* SrAl4 (I4/mmm): DFT (PBEsol) density of states within about 0.4 eV of the Fermi energy 0.290 states/eV per atom
* GaAlP2 (P3m1): DFT (PBEsol) electron effective mass 0.28 mₑ
* CsRbCu2S4 (Amm2), 3 + 3 superlattice: r2SCAN meta-GGA average volume per atom 33.8 A^3/atom
* Sr2Pd4As2SbP (P4mm), 2 + 2 superlattice: DFT (PBE) average volume per atom 20.7 A^3/atom
* CoCu (P4/nmm), 2 + 2 superlattice: DFT (PBE) formation energy from the elements 0.09 eV/atom
* Hf2TiCrN4 (P-3m1), 2 + 2 superlattice: DFT (PBE) D_calc 9.789 g/cc, mean nearest-neighbor separation 2.193 Å, a-axis length 3.065 Å, lattice constant c 21.38 Å, avg. distance from Ti to its 6 NNs 2.193 Å, avg. distance from Cr to its 6 NNs 2.155 Å
* Cd2AsI, sheet, two layers, parallel, I over As: HSE06@PBE (remark: doubtful) VBM depth below vacuum 4.56 eV
* Sr2N (R-3m): WC density of states within about 0.4 eV of the Fermi energy 0.335 states/eV per atom
* BaSrAl8 (P4/mmm), 1 + 1 superlattice: PET-OMAD-S (machine-learned potential) modulus of rigidity (Hill average) 20.03 GPa, isotropic Young's modulus in the Voigt–Reuss–Hill (VRH) scheme 53.11 GPa
* HfZrV2Si2Ge2 (Pmm2), 1 + 1 superlattice: DFT (PBEsol) average volume per atom 15.9 A^3/atom
* Cd2SiGeN4 (P3m1), 1 + 1 superlattice: DFT (PBEsol) D_calc 6.229 g/cc, mean nearest-neighbor separation 1.877 Å, a-axis length 3.193 Å, lattice constant c 11.52 Å, mean shortest distance from Ge to any other atom 1.749 Å, mean shortest distance from Si to any other atom 1.636 Å
* CsMgBr3 (P6_3/mmc): LAK orientationally averaged effective hole mass (harmonic average) 1.377 mₑ